DFT results

YAu3Si2 in P6/mmm
functional: DFT-LDA
remark: without LO-TO splitting
highest optical phonon frequency at Γ: 341 1/cm

Cd<sub>6</sub>SnSSe<sub>6</sub> in R3m, No. 160
functional: r2SCAN meta-GGA
remark: without LO-TO splitting
highest optical phonon frequency at Γ: 227 1/cm

SrCaCu<sub>4</sub>O<sub>6</sub> in P2<sub>1</sub>/m, No. 11
functional: DFT (PBEsol)
remark: without LO-TO splitting
highest optical phonon frequency at Γ: 701 1/cm

TaNi<sub>7</sub> in Fm-3m, No. 225
functional: SevenNet-0 (machine-learned potential)
remark: without LO-TO splitting
highest optical phonon frequency at Γ: 263 1/cm

YPtPdIn in P63mc
functional: MACE-MPA-0 (machine-learned potential)
remark: without LO-TO splitting
highest optical phonon frequency at Γ: 158 1/cm

GaAlAsSb in P3m1, No. 156
functional: DFT-LDA
remark: without LO-TO splitting
highest optical phonon frequency at Γ: 361 1/cm

RhCo<sub>3</sub>P in Pm-3m, No. 221
functional: PET-OMat-S (machine-learned potential)
remark: without LO-TO splitting
highest optical phonon frequency at Γ: 562 1/cm

TiNi2Al in P4/mmm
functional: DFT (PBEsol)
remark: without LO-TO splitting
highest optical phonon frequency at Γ: 361 1/cm